DFT results

- clean (0001) surface of ruthenium, MoCl5 adsorbed on a full inhibitor layer of acetylacetone (enol) (bound by Hacac → C5H7O2* + ½ H2; 2.5 per nm²), surface cell area 1.57 nm², p = 10 Pa: transition-state theory on r²SCAN+rVV10 (remark: not checked against measurements; it binds more strongly between the inhibitors; the adsorbed precursor is ionized, so this holds only at about one per cell; with estimated vibrations) log10 of the equilibrium fractional coverage by the intact molecule at 400 °C, ignoring reactions 0.0
- methylated amorphous SiO2 with 2.8 × 10¹⁴ Si-CH3/cm² and 1.4 × 10¹⁴ OH/cm² (SiOCH model), tricarbonyl(trimethylenemethane)ruthenium adsorbed on a full inhibitor layer of (dimethylamino)dimethyl(3,3,3-trifluoropropyl)silane (bound by SiMe2(C2H4CF3)(NMe2) + H* → SiC5H10F3* + C2H7N; 0.7 per nm²), surface cell area 1.45 nm², p = 10 Pa: transition-state theory on rev-vdW-DF2//r²SCAN+rVV10 (remark: not checked against measurements; one patch of a glass that a learned potential made; the slab may have a lower form; with estimated vibrations) log10 of the equilibrium fractional coverage by the intact molecule at 250 °C, ignoring reactions -9.4
- bare W(110), methoxo(methyl)bis(methylcyclopentadienyl)hafnium adsorbed on a full inhibitor layer of (dimethylamino)trimethylsilane (bound by SiMe3(NMe2) → SiC5H14N* + ½ H2; 2.0 per nm²), 1.48 nm² cell, gas at 10 Pa: transition-state theory on rev-vdW-DF2//r²SCAN+rVV10 (remark: not checked against measurements; with estimated vibrations) log10 of the equilibrium fractional coverage by the intact molecule at 250 °C, ignoring reactions -10.6
- amorphous Al2O3 with 7.2 OH per nm², Mo(C6H6)2 adsorbed on a full inhibitor layer of aniline (bound by aniline + OH* → C6H6N* + H2O; 4.5 per nm²), less one molecule per cell,, 1.11 nm² cell, gas at 10 Pa: transition-state theory on HSE06-D3(BJ)//r²SCAN+rVV10 (remark: not checked against measurements; a structure isn't fully relaxed; one patch of a glass that a learned potential made; the slab has a lower form; with estimated vibrations) log10 of the equilibrium fractional coverage by the intact molecule at 250 °C, ignoring reactions -6.1
- a-Si3N4 with 4.3 NH2/nm² and 4.3 NH/nm², diethyl sulfide adsorbed, surface cell area 1.16 nm², p = 10 Pa: transition-state theory on rev-vdW-DF2//r²SCAN+rVV10 (remark: not checked against measurements; one patch of a glass that a learned potential made; the slab has a lower form) log10 of the equilibrium fractional coverage by the intact molecule at 250 °C, ignoring reactions -7.2
- amorphous HfO2 with 6.7×10¹⁴ OH/cm², tetrakis(tert-butoxo)hafnium adsorbed on a full inhibitor layer of ethanol (bound by EtOH + OH* → C2H5O* + H2O; 5.9 per nm²), surface cell area 1.19 nm², p = 10 Pa: transition-state theory on ωB97M-V//r²SCAN+rVV10 (remark: not checked against measurements; crowded by its periodic images; one patch of a glass that a learned potential made; with estimated vibrations) log10 of the equilibrium fractional coverage by the intact molecule at 250 °C, ignoring reactions -6.9
- clean (110) surface of molybdenum, TaCl5 adsorbed on a full inhibitor layer of aniline (bound by aniline → C6H6N* + ½ H2; 2.6 per nm²), surface cell area 1.54 nm², p = 10 Pa: transition-state theory on r²SCAN+rVV10 (remark: not checked against measurements; with estimated vibrations) log10 of the equilibrium fractional coverage by the intact molecule at 400 °C, ignoring reactions -6.4
- TiN (100), bare, bis(ethylbenzene)molybdenum adsorbed on a full inhibitor layer of bis(dimethylamino)dimethylsilane (bound by SiMe2(NMe2)2 → SiC4H12N* + C2H6N*; 1.1 per nm²), less one molecule per cell,, surface cell area 1.78 nm², p = 10 Pa: transition-state theory on optB88-vdW//r²SCAN+rVV10 (remark: not checked against measurements; a structure isn't fully relaxed; with estimated vibrations) log10 of the equilibrium fractional coverage by the intact molecule at 250 °C, ignoring reactions -4.7
- hydroxylated monoclinic ZrO2(-111), with 4.5 bridging OH per nm², bis(ethylcyclopentadienyl)ruthenium adsorbed on a full inhibitor layer of trimethoxy(propyl)silane (bound by Si(nPr)(OMe)3 + H* → SiC5H13O2* + CH4O; 2.3 per nm²), less one molecule per cell,, 1.33 nm² cell, gas at 10 Pa: transition-state theory on r²SCAN+rVV10 (remark: not checked against measurements; with estimated vibrations) log10 of the equilibrium fractional coverage by the intact molecule at 250 °C, ignoring reactions -3.7
- clean (111) surface of copper, tetrakis(dimethylamido)hafnium adsorbed on a full inhibitor layer of methanethiol (bound by MeSH → CH3S* + ½ H2; 6.1 per nm²), surface cell area 1.48 nm², p = 10 Pa: transition-state theory on optB88-vdW//r²SCAN+rVV10 (remark: not checked against measurements; with estimated vibrations) log10 of the equilibrium fractional coverage by the intact molecule at 250 °C, ignoring reactions -7.6
- amorphous Ta2O5 with 4.7×10¹⁴ OH/cm², tetrakis(dimethylamido)hafnium adsorbed on a full inhibitor layer of butanethiol (bound by BuSH + OH* → C4H9S* + H2O; 3.1 per nm²), surface cell area 1.27 nm², p = 10 Pa: transition-state theory on ωB97M-V//r²SCAN+rVV10 (remark: not checked against measurements; one patch of a glass that a learned potential made; the slab has a lower form; with estimated vibrations) log10 of the equilibrium fractional coverage by the intact molecule at 250 °C, ignoring reactions -4.4
- clean (111) surface of platinum, trimethoxy(propyl)silane adsorbed, surface cell area 1.07 nm², p = 10 Pa: transition-state theory on rev-vdW-DF2//r²SCAN+rVV10 (remark: this method missed its lab check on desorption; its electronic state is in doubt) log10 of the equilibrium fractional coverage by the intact molecule at 250 °C, ignoring reactions -5.7
- buckled-dimer p(2×2) phase of the clean (100) face of silicon, AsH3 adsorbed, surface cell area 1.18 nm², p = 10 Pa: transition-state theory on HSE06-D3(BJ)//r²SCAN+rVV10 (remark: not checked against measurements) log10 of the equilibrium fractional coverage by the intact molecule at 250 °C, ignoring reactions -0.8
- W native oxide, modeled as a-WO3 with 4.1 OH/nm², MoO2Cl2 adsorbed on a full inhibitor layer of (dimethylamino)trimethylsilane (bound by SiMe3(NMe2) + H* → SiC3H9* + C2H7N; 2.7 per nm²), less one molecule per cell,, surface cell area 1.46 nm², p = 10 Pa: transition-state theory on ωB97M-V//r²SCAN+rVV10 (remark: not checked against measurements; one patch of a glass that a learned potential made; with estimated vibrations) log10 of the equilibrium fractional coverage by the intact molecule at 400 °C, ignoring reactions -7.9